Simulation summary

We ran PET-MAD-S 1.6 (machine-learned potential) on ordered Hg0.75Zn0.25Se [I-42m, tetragonal] (remark: without LO-TO splitting) and found that its maximum zone-center phonon frequency (no LO-TO splitting) is 198 cm-1.